1. wurtzite gallium nitride, silicon-nitrogen pair (Si$_{Ga}$–N$_{i}$), charge 0, Cs symmetry, local vibrational mode: the 8th highest of 11, in a phonon gap: r2SCAN meta-GGA (remark: its lab check passed, but had no case like this) wave number within the harmonic approximation 498 1/cm, harmonic wavenumber after ¹⁴N → ¹⁵N isotopic substitution at the defect N atom 495 1/cm, harmonic LVM frequency ω with ³⁰Si instead of ²⁸Si as the defect Si atom 497 1/cm
2. ZrO$_2$ in the tetragonal P42/nmc phase with 9.38% aluminum and 9.38% vanadium substitution on the cation sublattice, zero pressure, one Zr$_{26}$Al$_3$V$_3$O$_{64}$ SQS: HSE06 hybrid DFT (remark: the same calculation in r2SCAN+rVV10 missed its lab check; the tetragonal cell is distorted, and is tetragonal only on average; the cell is held, and may deform if free; linear only in small fields) average low-frequency dielectric constant at constant strain 32.2, lowest principal static κ at fixed strain 19.8, intermediate principal static dielectric constant at constant strain 35.9, maximum principal value of the clamped static dielectric tensor (constant strain) 41.0